DFT results

[HSE06 ΔSCF on r2SCAN+rVV10 geometries] Si(100)-(2×1), with one H on each dimer atom, C atom (in C5H13O2Si; bonded to 3 H and O; one of 2 alike) of the adsorbed product of the step Si-H* + Si(nPr)(OMe)3 → Si-Si(nPr)(OMe)2* + MeOH, coverage 0.85 per nm² (remark: not checked against measurements; the product may have lower forms): core-level C 1s binding-energy shift (relative to C bonded to 3 H and O in gaseous Si(nPr)(OMe)3, a mean over 3 such atoms) = -1.27 eV
[HSE06 ΔSCF on r2SCAN+rVV10 geometries] TMS-functionalized α-cristobalite SiO₂(101) with 2.4 O-TMS and 2.4 OH per nm², C atom (in a molecule with no bond to the surface; bonded to 2 H, O and C; one of 3 alike) of intact adsorbed (3-aminopropyl)triethoxysilane, coverage = 0.61/nm2 (remark: not checked against measurements; one of several forms of this termination): core-level C 1s binding-energy shift (relative to C bonded to 2 H, O and C in gaseous APTES) = -0.32 eV
[PBEsol ΔSCF on r2SCAN+rVV10 geometries] clean (100)-oriented TiN surface, C atom (in C4H12NSi; bonded to 3 H and C; one of 2 alike) of the adsorbed product of the step SiH2(NEt2)2 → SiH2(NEt2)* + NEt2*, coverage = 0.86/nm2 (remark: not checked against measurements; the program warned about the relaxation's electronic state; the product may have lower forms; the hole is probably overscreened in this small cell): core-level C 1s binding-energy shift (relative to C bonded to 3 H and C in gaseous SiH2(NEt2)2, after adding the adsorbate-free surface's work function) = -1.27 eV
[HSE06 ΔSCF] SiO₂ layer on the 4H-SiC(112̄0) surface, C atom (bonded to 1 H at 1.10 Å and 3 Si at 1.85 to 1.88 Å; bonded to the added H; 2.2 Å into the 4H-SiC from the interface) at a Si vacancy with added 2 H (charge -2; 2.2 Å into the 4H-SiC from the interface) in a stack (remark: atoms' shifts narrowly missed their lab check; one small model of the interface): core-level C 1s binding-energy shift (relative to the same atom without the defect) = -1.23 eV
[RPBE ΔSCF on r2SCAN+rVV10 geometries] bare (111)-oriented copper surface, C atom (bonded to 3 C) of intact adsorbed (1,3-cyclohexadiene)(methylcyclopentadienyl)iridium, coverage = 0.67/nm2 (remark: not checked against measurements; partly dissociated, with a bond stretched by over 18%): core-level C 1s binding-energy shift (relative to C bonded to 3 C and Ir in gaseous Ir(MeCp)(chd), after adding the adsorbate-free surface's work function) = -1.66 eV
[r2SCAN ΔSCF on r2SCAN+rVV10 geometries] hydroxylated hexagonal La₂O₃(0001) (10.0 OH/nm²), C atom (in C8H20N2OTa; bonded to 3 H and C; one of 5 alike) of the adsorbed product of the step O-Ta(NtBu)(NEt2)2* + H2O → O-Ta(NtBu)(NEt2)(OH)* + HNEt2 (earlier: Ta(NtBu)(NEt2)3 binds at O-H and loses NEt2 as HNEt2), coverage = 0.83/nm2 (remark: not checked against measurements; one of several forms of this termination; the surface is metastable, as it has a lower form; the product may have lower forms; a little less sure, as it converged slowly): core-level C 1s binding-energy shift (relative to C bonded to 3 H and C in gaseous Ta(NtBu)(NEt2)3, C-C 1.53 Å) = -1.34 eV, final-state (screening) part of the C 1s shift (relative to C bonded to 3 H and C in gaseous Ta(NtBu)(NEt2)3, C-C 1.53 Å) = -0.91 eV
[PBEsol ΔSCF on r2SCAN+rVV10 geometries] clean α-Al₂O₃(0001), C atom (bonded to 3 H and Si; one of 3 alike) of intact adsorbed SiMe3(NMe2), coverage = 0.73/nm2 (remark: not checked against measurements): core-level C 1s binding-energy shift (relative to C bonded to 3 H and Si in gaseous SiMe3(NMe2)) = -0.29 eV
[RPBE ΔSCF on r2SCAN+rVV10 geometries] bare (0001)-oriented cobalt surface, C atom (bonded to 3 H and C; one of 3 alike) of intact adsorbed tBuCOOH, coverage = 1.19/nm2 (remark: not checked against measurements; the hole is probably overscreened in this small cell; a charge-transfer final state, so the main line may lie higher): core-level C 1s binding-energy shift (relative to C bonded to 3 H and C in gaseous tBuCOOH, a mean over 3 such atoms, after adding the adsorbate-free surface's work function) = 0.11 eV
[r2SCAN ΔSCF on r2SCAN+rVV10 geometries] clean (100)-oriented MgO surface, C atom (bonded to 3 H and N; one of 4 alike) of intact adsorbed Hf(NEtMe)4, coverage = 0.71/nm2 (remark: not checked against measurements): core-level C 1s binding-energy shift (relative to C bonded to 3 H and N in gaseous Hf(NEtMe)4, a mean over 4 such atoms) = -0.88 eV, initial-state part of the C 1s shift (relative to C bonded to 3 H and N in gaseous Hf(NEtMe)4, a mean over 4 such atoms) = 0.08 eV, final-state (screening) part of the C 1s shift (relative to C bonded to 3 H and N in gaseous Hf(NEtMe)4, a mean over 4 such atoms) = -0.96 eV
[r2SCAN ΔSCF on r2SCAN+rVV10 geometries] hydroxylated monoclinic HfO₂(1̄11) surface (2.3 terminal OH/nm², 2.3 bridging OH/nm²), C atom (bonded to 3 H and C; one of 4 alike) of intact adsorbed SiH2(NEt2)2, coverage = 0.57/nm2 (remark: not checked against measurements): core-level C 1s binding-energy shift (relative to C bonded to 3 H and C in gaseous SiH2(NEt2)2) = -0.72 eV, initial-state part of the C 1s shift (relative to C bonded to 3 H and C in gaseous SiH2(NEt2)2) = 0.32 eV, final-state (screening) part of the C 1s shift (relative to C bonded to 3 H and C in gaseous SiH2(NEt2)2) = -1.04 eV
[PBEsol ΔSCF on r2SCAN geometries] w-AlN, C dopant on a N site next to a Hf dopant on an Al site, charge 0, atom: C with 3 Al at 1.92 Å and 1 Hf at 2.03 Å, part of the defect (remark: such values missed their lab check): core-level C 1s binding-energy shift (relative to C on N's site at charge -1) = 0.95 eV
[r2SCAN ΔSCF on r2SCAN+rVV10 geometries] clean, distorted cubic TaN(100) surface, C atom (bonded to 2 O, and to N and 2 Ta of the surface) of intact adsorbed CO2, coverage = 0.65/nm2 (remark: not checked against measurements; the thin slab distorts; the surface is metastable, as it has a lower form; the slab is probably too thin, so it may be 0.4 eV off; a bond of the surface opens): core-level C 1s binding-energy shift (relative to C bonded to 2 O in gaseous CO2, after adding the adsorbate-free surface's work function) = -7.34 eV, initial-state part of the C 1s shift (relative to C bonded to 2 O in gaseous CO2, after adding the adsorbate-free surface's work function) = -2.07 eV, final-state (screening) part of the C 1s shift (relative to C bonded to 2 O in gaseous CO2, after adding the adsorbate-free surface's work function) = -5.27 eV
[PBEsol ΔSCF on r2SCAN+rVV10 geometries] bare Pt(111), C atom (in C3H9Si; bonded to 3 H and Si; one of 3 alike) of reacted SiHMe3 (split into C3H9Si (on Pt) and H (on Pt)), coverage 0.94 per nm² (remark: not checked against measurements; other products may be lower): core-level C 1s binding-energy shift (relative to C bonded to 3 H and Si in gaseous SiHMe3, after adding the adsorbate-free surface's work function) = -1.16 eV
[r2SCAN ΔSCF on r2SCAN+rVV10 geometries] bare (110)-oriented tungsten surface, C atom (bonded to H and 2 C; one of 2 alike) of intact adsorbed MgCp2, coverage = 0.88/nm2 (remark: not checked against measurements; partly dissociated, with a bond stretched by over 18%): core-level C 1s binding-energy shift (relative to C bonded to H, 2 C and Mg in gaseous MgCp2, after adding the adsorbate-free surface's work function) = -0.74 eV, initial-state part of the C 1s shift (relative to C bonded to H, 2 C and Mg in gaseous MgCp2, after adding the adsorbate-free surface's work function) = 1.93 eV, final-state (screening) part of the C 1s shift (relative to C bonded to H, 2 C and Mg in gaseous MgCp2, after adding the adsorbate-free surface's work function) = -2.67 eV
[r2SCAN ΔSCF on r2SCAN+rVV10 geometries] Si₀.₅Ge₀.₅(100)-(2×1) with the dangling bond of every dimer atom saturated by one H, C atom (in C12H15Ru; bonded to H, 2 C and Ru; one of 7 alike) of reacted (benzene)(1,3-cyclohexadiene)ruthenium (turned into C12H15Ru (with H from the slab, on Si)), coverage = 0.82/nm2 (remark: not checked against measurements; one random arrangement of the alloy; other products may be lower): core-level C 1s binding-energy shift (relative to C bonded to H, 2 C and Ru in gaseous Ru(C6H6)(chd), a weighted mean over 10 such atoms) = -0.45 eV, initial-state part of the C 1s shift (relative to C bonded to H, 2 C and Ru in gaseous Ru(C6H6)(chd), a weighted mean over 10 such atoms) = 1.12 eV, final-state (screening) part of the C 1s shift (relative to C bonded to H, 2 C and Ru in gaseous Ru(C6H6)(chd), a weighted mean over 10 such atoms) = -1.57 eV
[r2SCAN ΔSCF on r2SCAN+rVV10 geometries] clean wz-ZnO(101̄0) surface, C atom (in CH3; bonded to 3 H, and to Zn of the surface) of the adsorbed product of the step AlMe2(OiPr) → AlMe(OiPr)* + Me*, coverage = 0.75/nm2 (remark: not checked against measurements; the product may have lower forms): core-level C 1s binding-energy shift (relative to C bonded to 3 H and Al in gaseous AlMe2(OiPr)) = -1.72 eV, initial-state part of the C 1s shift (relative to C bonded to 3 H and Al in gaseous AlMe2(OiPr)) = -0.01 eV, final-state (screening) part of the C 1s shift (relative to C bonded to 3 H and Al in gaseous AlMe2(OiPr)) = -1.71 eV
[r2SCAN ΔSCF on r2SCAN+rVV10 geometries] bare NiSi(010), in the setting Pnma, whose b is the shortest axis, C atom (bonded to O and Ni) of intact adsorbed Ni(CO)4, coverage 0.89 per nm² (remark: not checked against measurements; the thin slab distorts; the surface is metastable, as it has a lower form; partly dissociated, with a bond stretched by over 18%; at best metastable, as a reacted form is lower): core-level C 1s binding-energy shift (relative to C bonded to O and Ni in gaseous Ni(CO)4, after adding the adsorbate-free surface's work function) = -2.90 eV, initial-state part of the C 1s shift (relative to C bonded to O and Ni in gaseous Ni(CO)4, after adding the adsorbate-free surface's work function) = 0.20 eV, final-state (screening) part of the C 1s shift (relative to C bonded to O and Ni in gaseous Ni(CO)4, after adding the adsorbate-free surface's work function) = -3.10 eV
[PBEsol ΔSCF on r2SCAN+rVV10 geometries] bare β-Ga2O3(010), C atom (in C4H12NSi; bonded to 3 H and N; 2.3 Å above the adsorbate-free surface's top heavy atom) of reacted SiMe2(NMe2)2 (split into C4H12NSi (on Ga and O) and C2H6N (on Ga)), coverage 0.73 per nm² (remark: not checked against measurements; the surface is metastable, as it has a lower form; other products may be lower): core-level C 1s binding-energy shift (relative to C bonded to 3 H and N in gaseous SiMe2(NMe2)2) = 0.25 eV
[HSE06 ΔSCF on r2SCAN+rVV10 geometries] amorphous InGaZnO₄ surface at a coverage of 6.9 OH per nm², C atom (in C12H33HfN4; bonded to 2 H, N and C; one of 4 alike) of reacted Hf(NEtMe)4 (turned into C12H33HfN4 (with H from the slab, on Ga and O)), coverage = 0.43/nm2 (remark: not checked against measurements; one small patch, and a learned potential made the glass; the surface is metastable, as it has a lower form; other products may be lower): core-level C 1s binding-energy shift (relative to C bonded to 2 H, N and C in gaseous Hf(NEtMe)4) = -0.50 eV
[PBEsol ΔSCF on r2SCAN+rVV10 geometries] clean (110)-oriented NiAl surface, C atom (bonded to H and 2 C; one of 5 alike) of intact adsorbed aniline, coverage = 1.08/nm2 (remark: not checked against measurements): core-level C 1s binding-energy shift (relative to C bonded to H and 2 C in gaseous aniline, a mean over 5 such atoms, after adding the adsorbate-free surface's work function) = -0.50 eV
[RPBE ΔSCF on r2SCAN+rVV10 geometries] Ru(0001) with 1 ML of H in fcc sites, C atom (in a molecule with no bond to the surface; bonded to 3 H and Si; one of 3 alike) of intact adsorbed trimethyl(pyrrolidino)silane, coverage = 0.99/nm2 (remark: not checked against measurements; the hole is probably overscreened in this small cell): core-level C 1s binding-energy shift (relative to C bonded to 3 H and Si in gaseous SiMe3(NC4H8), after adding the adsorbate-free surface's work function) = -0.86 eV
[PBEsol ΔSCF on r2SCAN+rVV10 geometries] bare (110)-oriented molybdenum surface, C atom (in C10H9Ni; bonded to H, 2 C and Ni; one of 4 alike) of reacted NiCp2 (split into C10H9Ni (on Mo) and H (on Mo)), coverage = 0.89/nm2 (remark: not checked against measurements; other products may be lower): core-level C 1s binding-energy shift (relative to C bonded to 4 H in gaseous CH4, after adding the adsorbate-free surface's work function) = -1.86 eV
[r2SCAN ΔSCF on r2SCAN+rVV10 geometries] bare Ir(111), C atom (in CH3; bonded to 3 H, and to Ir of the surface) of the adsorbed product of the step AlMe2(OiPr) → AlMe(OiPr)* + Me*, coverage 0.98 per nm² (remark: not checked against measurements; the product may have lower forms): core-level C 1s binding-energy shift (relative to C bonded to 3 H and Al in gaseous AlMe2(OiPr), after adding the adsorbate-free surface's work function) = -1.32 eV, initial-state part of the C 1s shift (relative to C bonded to 3 H and Al in gaseous AlMe2(OiPr), after adding the adsorbate-free surface's work function) = 1.71 eV, final-state (screening) part of the C 1s shift (relative to C bonded to 3 H and Al in gaseous AlMe2(OiPr), after adding the adsorbate-free surface's work function) = -3.03 eV
[r2SCAN ΔSCF on HSE06 geometries] Al2O3 on 4H-SiC(0001), C atom (bonded to 1 F at 1.48 Å and 3 Si at 1.88 to 1.90 Å; bonded to the added F; 1.1 Å into the 4H-SiC from the interface at the C face (000-1) of 4H-SiC) at a C dangling bond (backed by three Si) with added F (charge 0; 0.4 Å into the 4H-SiC from the interface at the C face (000-1) of 4H-SiC) in a stack (remark: atoms' shifts narrowly missed their lab check; one small model of the interface; includes a wider rearrangement of the stack): core-level C 1s binding-energy shift (relative to the same atom without the defect) = 2.19 eV
[r2SCAN ΔSCF on r2SCAN+rVV10 geometries] hydroxylated bixbyite In2O3(111), with 3.4 bridging OH per nm², C atom (in C2H6Ga; bonded to 3 H and Ga; C-Ga 1.97 Å) of the adsorbed product of the step O-H* + GaMe3 → O-GaMe2* + CH4, coverage 0.56 per nm² (remark: not checked against measurements; the product may have lower forms): core-level C 1s binding-energy shift (relative to C bonded to 3 H and Ga in gaseous GaMe3) = -1.33 eV, initial-state part of the C 1s shift (relative to C bonded to 3 H and Ga in gaseous GaMe3) = -0.28 eV, final-state (screening) part of the C 1s shift (relative to C bonded to 3 H and Ga in gaseous GaMe3) = -1.05 eV
[all-electron r2SCAN ΔSCF on r2SCAN+rVV10 geometries] gaseous ethanethiol (EtSH), C atom (bonded to 3 H and C), molecule in vacuo: core-level C 1s binding-energy shift (relative to C bonded to 4 H in gaseous CH4) = 0.06 eV
[HSE06 ΔSCF on r2SCAN+rVV10 geometries] clean rutile SnO₂(110) surface, C atom (in C9H17HfN2; bonded to 3 H and N; C-N 1.41 Å) of reacted HfCp(NMe2)3 (split into C9H17HfN2 (on O) and C2H6N (on Sn)), coverage = 0.78/nm2 (remark: not checked against measurements; other products may be lower): core-level C 1s binding-energy shift (relative to C bonded to 3 H and N in gaseous HfCp(NMe2)3) = 1.24 eV
[RPBE ΔSCF on r2SCAN+rVV10 geometries] bare Ti(0001), C atom (in C4MoO4; bonded to O and Mo) of reacted Mo(CO)6 (split into C4MoO4 (on Ti), C (on Ti), O (on Ti) and CO (on Ti)), coverage 0.84 per nm² (remark: not checked against measurements; other products may be lower): core-level C 1s binding-energy shift (relative to C bonded to O and Mo in gaseous hexacarbonylmolybdenum, after adding the adsorbate-free surface's work function) = -3.45 eV
[r2SCAN ΔSCF on r2SCAN+rVV10 geometries] bare Al(111), C atom (in CH3Al; bonded to 3 H and Al) of the adsorbed product of the step AlMe2* → AlMe* + Me* (earlier: AlMe3 monomer dissociates at its bond to Me), coverage 0.91 per nm² (remark: not checked against measurements; the product may have lower forms): core-level C 1s binding-energy shift (relative to C bonded to 3 H and Al in gaseous AlMe3, after adding the adsorbate-free surface's work function) = -1.69 eV, initial-state part of the C 1s shift (relative to C bonded to 3 H and Al in gaseous AlMe3, after adding the adsorbate-free surface's work function) = 0.54 eV, final-state (screening) part of the C 1s shift (relative to C bonded to 3 H and Al in gaseous AlMe3, after adding the adsorbate-free surface's work function) = -2.23 eV
[HSE06 ΔSCF on r2SCAN+rVV10 geometries] clean (101̄0)-oriented GaN surface, C atom (bonded to O and 2 C) of intact adsorbed hexafluoroacetylacetone (enol), coverage = 1.01/nm2 (remark: not checked against measurements; at best metastable, as a reacted form is lower; less sure, as electrons probably drifted into a level that the hole pulls down): core-level C 1s binding-energy shift (relative to C bonded to O and 2 C in gaseous Hhfac, 1.31, 1.36 and 1.52 Å from its heavy neighbours) = -2.14 eV
[PBEsol ΔSCF on r2SCAN+rVV10 geometries] bare (1̄11) surface of monoclinic ZrO₂, C atom (in C4H9O; bonded to O and 3 C) of reacted tBuOH (split into C4H9O (on Zr) and H (on O)), coverage = 0.75/nm2 (remark: not checked against measurements; other products may be lower): core-level C 1s binding-energy shift (relative to C bonded to O and 3 C in gaseous tBuOH) = -0.88 eV
[PBEsol ΔSCF on r2SCAN+rVV10 geometries] 4H-SiC slab with a bare (112̄0) face, C atom (in C4H12NSi; bonded to 3 H and Si; one of 2 alike) of reacted SiMe3(NMe2) (split into C4H12NSi (on C and Si) and CH3 (on Si)), coverage = 0.93/nm2 (remark: not checked against measurements; other products may be lower): core-level C 1s binding-energy shift (relative to C bonded to 3 H and Si in gaseous SiMe3(NMe2)) = 0.33 eV